{"formula": "an O vacancy with added S near the interface of amorphous HfO2 on amorphous In2O3", "case": "6.5 Å into the amorphous In2O3 from interface 1", "xc": "HSE06", "remark": "one site in one model; the glass itself may hold the carrier; this method missed its lab check", "transition level above valence band of amorphous In2O3 (+2/0) [eV]": 1.47}